Simulation summary

| Formula | Space group | Theory | Imaginary part of the interband dielectric function at 0.5 eV | Imaginary part of the interband dielectric function at 0.75 eV | Imaginary part of the interband dielectric function at 1 eV | Imaginary part of the interband dielectric function at 1.25 eV | Imaginary part of the interband dielectric function at 1.5 eV | Imaginary part of the interband dielectric function at 2 eV |
|---|---|---|---|---|---|---|---|---|
| orthorhombic TiZnSn | Amm2 | r²SCAN | 47 | 34 | 28 | 26 | 23 | 21 |